compound & space group & case & theory & result \\
\hline
C4CoMgN4Se4 & No. 82 & - & HISS & directional harmonic mean hole mass ⟨1/mh*⟩⁻¹ 4.239 m_e; max. atomic spin moment ms 2.537 μ_B \\
C22H18N4O6S2 & No. 14 & uniaxial strain ε = +1% along [100] & r2SCAN+D3(BJ)-ATM & directional harmonic mean hole mass ⟨1/mh*⟩⁻¹ 4.818 m_e; energy relative to the unstrained structure 0.103 meV per atom; uniaxial tensile stress (negative in compression) 0.315 GPa \\